Formula, Symmetry, Method, Computed VBM–CBM gap [eV], observed
In32BP31, #215, r2SCANh, 0.00, -
Zr8V15SbO56, #146, hybrid DFT (HSE06), 4.07, -
columbite-type MgV2O6, -, hybrid DFT (HSE06), 3.56, -
α-quartz-type GaAsO4, #152, DFT (r2SCAN), 4.13, -
CuAu-ordered AgInSe2, #115, hybrid DFT (HSE06), 0.71, "AgInSe2 (chalcopyrite, I-42d): band gap 1.24 eV"
rhombohedral BiAlO3, R3c, hybrid DFT (HSE06), 4.22, -
Ag2In2SeS3, #5, DD-RSH-CAM with spin-orbit coupling, 1.76, -
Li2Ge2O5, #37, hybrid DFT (HSE06), 5.35, -